Simulation summary

compound & symmetry & theory & E$_{f}$ [eV/atom] \\
\hline
Al$_{4}$BAs$_{5}$ & R3m & r²SCAN & -0.39 \\
KPd$_{2}$H & Fd$\bar{3}$m & optB88-vdW & -0.29 \\